{"compound": "Ta2S3", "system": "film, in (110) orientation,, about 11 Å thick, with Mo for the outermost Ta", "method": "r²SCAN", "net moment [μB per atom]": 0.05}
{"compound": "tetragonal USiO4", "space_group": "I41/a", "method": "GGA-PBEsol", "net moment [μB per atom]": 0.33}
{"compound": "orthorhombic MnPt6Zn5", "space_group": "Cmmm", "method": "HSE06", "remark": "not the ground state", "net moment [μB per atom]": 0.38}
{"compound": "rhombohedral Mn3Ge2", "space_group": "R-3m", "method": "GGA-PBEsol", "net moment [μB per atom]": 0.61}
{"compound": "Mn2Ga2Si", "system": "film, in (0001) orientation,, about 10 Å thick (on the ordered crystal's own axes), with In for the outermost Ga", "method": "HSEsol", "net moment [μB per atom]": 1.39}
{"compound": "Fe4Pd4Ni5", "system": "film, in (100) orientation,, about 9 Å thick (on the ordered crystal's own axes)", "method": "r²SCAN", "net moment [μB per atom]": 1.39}
{"compound": "orthorhombic Ni2Rh2Pd", "space_group": "Immm", "method": "r²SCAN", "net moment [μB per atom]": 0.72}
{"compound": "tetragonal ScZr4Co5", "space_group": "P4/mmm", "system": "(101) surface, 9.2 Å film", "method": "r²SCAN", "net moment [μB per atom]": 0.46}
{"compound": "triclinic Fe2Co3Pt3Ni4", "space_group": "P-1", "method": "GGA-PBEsol", "net moment [μB per atom]": 1.17}
{"compound": "Mn12SiGe3", "space_group": "Pm-3m", "method": "GGA-PBEsol", "remark": "doubtful", "net moment [μB per atom]": 0.26}
{"compound": "tetragonal NpNi2Ge2", "space_group": "I4/mmm", "method": "rVV10", "remark": "not the ground state", "net moment [μB per atom]": 0.80}
{"compound": "Fe3Ga2", "space_group": "R-3m", "method": "HSE12", "remark": "doubtful: the cells may be in different spin or electronic states, so their differences needn't come from the stated change", "net moment [μB per atom]": 1.63}
{"compound": "DyAu2In", "space_group": "Fm-3m", "system": "(110) surface, 9.8 Å film", "method": "GGA-PBEsol", "net moment [μB per atom]": 1.17}
{"compound": "FeGe2", "system": "(100) film, about 9 Å thick, with Sn for the outermost Ge", "method": "HSE06", "net moment [μB per atom]": 0.76}
{"compound": "orthorhombic Fe2Pt3", "space_group": "Fdd2", "system": "(100) surface, 4.6 Å film", "method": "HSE06", "net moment [μB per atom]": 1.61}
{"compound": "TiCo3Al2", "space_group": "P4/mmm", "method": "GGA-PBEsol", "net moment [μB per atom]": 0.07}